Computed values

With HSE06, we obtain for a complex of hydrogen in an interstitial position and aluminum replacing hafnium in HfZrO₄ (HZO) (Pc, no. 7) (polar orthorhombic phase, Hf and Zr in alternate (001) planes, charge +1, spin 1/2, about C1 symmetry, nucleus: O with 2 Hf at 2.06 to 2.13 Å and 1 Zr at 2.19 Å, 2.59 Å from the atom with the most spin) (remark: a lower, rearranged state exists) a Fermi contact hyperfine coupling a_iso of ¹⁷O of -12.2 MHz, a ¹⁷O dipolar hyperfine coupling T (A∥ = a_iso + 2T) of -13.7 MHz, an e²qQ/h for ¹⁷O of 0.83 MHz, an EFG asymmetry parameter η of 0.87, a net spin within the atom's Voronoi cell of 0.078 electrons and a spin-up minus spin-down s occupation in the atom's PAW sphere of 0.002 electrons.
Calculations on a complex of lithium in an interstitial position and nitrogen replacing oxygen in monoclinic hafnium oxide (charge +1, spin 1/2, on the O site with 3 Hf at a mean 2.08 Å, about C1 symmetry, nucleus: O with 3 Hf at 2.05 to 2.14 Å, 2.81 Å from the atom with the most spin) with DD-PBE0 on HSE06 geometries (remark: this charge is never the stable one) yield a Fermi contact hyperfine coupling a_iso of ¹⁷O of -8.50 MHz, a ¹⁷O dipolar hyperfine coupling T (A∥ = a_iso + 2T) of -5.51 MHz, an e²qQ/h for ¹⁷O of 0.70 MHz and a net spin within the atom's Voronoi cell of 0.033 electrons.
Calculations on F on O's site next to F on O's site in HfSiO4 (I41/amd) (charge +1, spin 1/2, about C2 symmetry, nucleus: O with 1 Si at 1.63 Å and 2 Hf at 2.13 to 2.24 Å, 3.41 Å from the atom with the most spin, mean of 2 alike) with PBEsol on HSE06 geometries (remark: this charge is never the stable one) yield a Fermi contact hyperfine coupling a_iso of ¹⁷O of -12.9 MHz, a ¹⁷O dipolar hyperfine coupling T (A∥ = a_iso + 2T) of -2.26 MHz, an e²qQ/h for ¹⁷O of -2.31 MHz and a net spin within the atom's Voronoi cell of 0.032 electrons.
With DD-PBE0 on HSE06 geometries, we obtain for vanadium replacing zirconium in monoclinic zirconia (P2₁/c, no. 14) (charge +2, spin 1/2, about C1 symmetry, nucleus: O with 1 V at 1.85 Å and 3 Zr at 2.32 to 2.89 Å, 2.42 Å from the atom with the most spin) (remark: a lower, rearranged state exists) a Fermi contact hyperfine coupling a_iso of ¹⁷O of -22.5 MHz, a ¹⁷O dipolar hyperfine coupling T (A∥ = a_iso + 2T) of -19.8 MHz, an e²qQ/h for ¹⁷O of 2.26 MHz and a net spin within the atom's Voronoi cell of 0.122 electrons.
Calculations on a complex of a missing oxygen atom and silicon replacing aluminum in theta-alumina (charge 0, spin 1/2, on the Al site with 4 O at a mean 1.77 Å and the O site with 3 Al at a mean 1.79 Å, about C1 symmetry, nucleus: O with 3 Al at 1.75 to 1.88 Å, 1.87 Å from the atom with the most spin) with DD-PBE0 on HSE06 geometries yield a Fermi contact hyperfine coupling a_iso of ¹⁷O of -46.1 MHz, a ¹⁷O dipolar hyperfine coupling T (A∥ = a_iso + 2T) of -6.94 MHz, an e²qQ/h for ¹⁷O of 2.73 MHz and a net spin within the atom's Voronoi cell of 0.054 electrons.
Calculations on Hf on Si's site next to interstitial Cu in α-quartz SiO2 (P3221) (charge +2, spin 1/2, about C1 symmetry, nucleus: O with 1 Si at 1.65 Å, 1 Hf at 2.00 Å and 1 Cu at 2.08 Å, 2.08 Å from the atom with the most spin) with HSE06 yield a Fermi contact hyperfine coupling a_iso of ¹⁷O of -33.3 MHz, a ¹⁷O dipolar hyperfine coupling T (A∥ = a_iso + 2T) of -10.4 MHz, an e²qQ/h for ¹⁷O of 3.63 MHz, an EFG asymmetry parameter η of 0.73, a net spin within the atom's Voronoi cell of 0.054 electrons and a spin-up minus spin-down s occupation in the atom's PAW sphere of 0.004 electrons.
Calculations on a complex of magnesium replacing gallium and aluminum replacing gallium in beta-gallium oxide (charge +1, spin 1, on the Ga site with 6 O at a mean 2.00 Å and the Ga site with 6 O at a mean 2.00 Å, about C1 symmetry, nucleus: O with 1 Ga at 1.93 Å, 1 Al at 2.00 Å and 1 Mg at 2.16 Å, 3.23 Å from the atom with the most spin) with DD-PBE0 on HSE06 geometries yield a Fermi contact hyperfine coupling a_iso of ¹⁷O of -27.1 MHz, a ¹⁷O dipolar hyperfine coupling T (A∥ = a_iso + 2T) of -64.6 MHz, an e²qQ/h for ¹⁷O of -14.1 MHz and a net spin within the atom's Voronoi cell of 0.868 electrons.
With r²SCAN on HSE06 geometries, we obtain for tungsten replacing indium in monoclinic InGaZnO₄ (IGZO) (P2/m, no. 10) (Ga and Zn ordered in rows, charge +1, spin 1, on the In site with 6 O at a mean 2.19 Å, about C2h symmetry, nucleus: O with 1 Ga at 1.95 Å and 3 In at 2.20 to 2.24 Å, 3.99 Å from the atom with the most spin, mean of 2 alike) (remark: sensitive to the k-mesh; in a test radical the isotropic part was over 25% off the all-electron value) a Fermi contact hyperfine coupling a_iso of ¹⁷O of -5.57 MHz and a ¹⁷O dipolar hyperfine coupling T (A∥ = a_iso + 2T) of 0.46 MHz.
Calculations on osmium replacing germanium in tetragonal germanium dioxide (charge 0, spin 1, about D2h symmetry, nucleus: O with 3 Ge at 1.86 to 1.93 Å, 3.47 Å from the atom with the most spin, mean of 4 alike) with PBEsol on HSE06 geometries yield a Fermi contact hyperfine coupling a_iso of ¹⁷O of -2.26 MHz, a ¹⁷O dipolar hyperfine coupling T (A∥ = a_iso + 2T) of -0.31 MHz, an e²qQ/h for ¹⁷O of 7.78 MHz and a net spin within the atom's Voronoi cell of 0.003 electrons.
With HSE06, we obtain for a complex of a missing yttrium atom and nitrogen replacing oxygen in C-type yttrium oxide (charge -1, spin 1/2, on the Y site with 6 O at a mean 2.28 Å, about C1 symmetry, nucleus: O with 4 Y at 2.26 to 2.34 Å, 2.89 Å from the atom with the most spin) (remark: this charge is never the stable one) a Fermi contact hyperfine coupling a_iso of ¹⁷O of -6.78 MHz, a ¹⁷O dipolar hyperfine coupling T (A∥ = a_iso + 2T) of -3.60 MHz, an e²qQ/h for ¹⁷O of -0.95 MHz, an EFG asymmetry parameter η of 0.48, a net spin within the atom's Voronoi cell of 0.023 electrons and a spin-up minus spin-down s occupation in the atom's PAW sphere of 0.001 electrons.
With HSE06, we obtain for technetium replacing zinc in ZnO (zinc oxide) (charge +2, spin 1/2, about Cs symmetry, nucleus: O with 1 Tc at 1.84 Å and 3 Zn at 2.08 to 2.19 Å, 1.84 Å from the atom with the most spin) (remark: the ground state is unsure) a Fermi contact hyperfine coupling a_iso of ¹⁷O of -5.16 MHz, a ¹⁷O dipolar hyperfine coupling T (A∥ = a_iso + 2T) of -15.4 MHz, an e²qQ/h for ¹⁷O of 3.21 MHz, an EFG asymmetry parameter η of 0.44, a net spin within the atom's Voronoi cell of 0.086 electrons and a spin-up minus spin-down s occupation in the atom's PAW sphere of 0.001 electrons.
With HSE06, we obtain for a complex of lithium replacing magnesium and boron replacing magnesium in MgO (magnesium oxide) (charge -1, spin 1/2, about Cs symmetry, nucleus: O with 1 B at 1.51 Å, 4 Mg at 2.07 to 2.33 Å and 1 Li at 2.13 Å, 1.51 Å from the atom with the most spin, mean of 2 alike) a Fermi contact hyperfine coupling a_iso of ¹⁷O of -61.5 MHz, a ¹⁷O dipolar hyperfine coupling T (A∥ = a_iso + 2T) of -7.05 MHz, an e²qQ/h for ¹⁷O of -4.58 MHz, an EFG asymmetry parameter η of 0.21, a net spin within the atom's Voronoi cell of 0.047 electrons and a spin-up minus spin-down s occupation in the atom's PAW sphere of 0.006 electrons.